When RbKWS4 (space group P21/m) is calculated with r2SCAN+rVV10, the occupied S 3p band center relative to the valence band maximum is -1.88 eV.

When KNaSnBr6 (space group P-31c) is calculated with r2SCAN+rVV10, the occupied Br 4p band center relative to the valence band maximum is -1.07 eV.

When CsMnPuCl6 (space group P312) is calculated with r2SCAN+U, the occupied Pu 5f band center relative to the valence band maximum is -0.55 eV, the n(Cl 3p) per atom summed over filled states is 5.5 and the occupied Cl 3p band center relative to the valence band maximum is -2.77 eV.

When Rb2CaGeI6 (space group Fm-3m) is calculated with r2SCAN+rVV10, the occupied I 5p band center relative to the valence band maximum is -1.26 eV.

When RbAgPaTe3 (space group P21/m) is calculated with r2SCAN+rVV10, the occupied Pa 5f band center relative to the valence band maximum is -0.72 eV, the n(Te 5s) per atom summed over filled states is 1.7, the occupied Te 5s band center relative to the valence band maximum is -10.96 eV, the n(Te 5p) per atom summed over filled states is 4.6 and the occupied Te 5p band center relative to the valence band maximum is -2.48 eV.

When CsCeHgTe3 (space group Cmcm) is calculated with r2SCAN+rVV10, the occupied Hg 5d band center relative to the valence band maximum is -7.44 eV, the n(Te 5s) per atom summed over filled states is 1.8, the occupied Te 5s band center relative to the valence band maximum is -10.97 eV, the n(Te 5p) per atom summed over filled states is 4.7 and the occupied Te 5p band center relative to the valence band maximum is -2.15 eV.

We ran r2SCAN+rVV10 on TlCdBr2Cl (space group P4/mmm) and found that its occupied Br 4p band center relative to the valence band maximum is -1.32 eV, its n(Cl 3p) per atom summed over filled states is 5.7 and its occupied Cl 3p band center relative to the valence band maximum is -1.73 eV.

We ran r2SCAN+rVV10 on TaTe2Br6 (space group P-1) and found that its occupied Br 4p band center relative to the valence band maximum is -2.00 eV.

We ran r2SCAN+rVV10 on Cs2ThSe3 (space group C2/m) and found that its occupied Se 4p band center relative to the valence band maximum is -1.09 eV.

We ran r2SCAN+rVV10 on Ba3InSe4Br (space group I4/mcm) and found that its occupied Se 4p band center relative to the valence band maximum is -1.30 eV, its n(Br 4p) per atom summed over filled states is 5.8 and its occupied Br 4p band center relative to the valence band maximum is -2.81 eV.

We ran r²SCAN on Y2Si9B36C (space group Cm) and found that its occupied C 2p band center relative to the valence band maximum is -3.52 eV.

We ran r2SCAN+rVV10 on Ga4GeSb2Te (space group I-42m) and found that its occupied Ge 4p band center relative to the valence band maximum is -2.92 eV, its n(Sb 5s) per atom summed over filled states is 1.4, its occupied Sb 5s band center relative to the valence band maximum is -9.63 eV, its n(Sb 5p) per atom summed over filled states is 3.4, its occupied Sb 5p band center relative to the valence band maximum is -2.96 eV and its n(Te 5s) per atom summed over filled states is 1.6.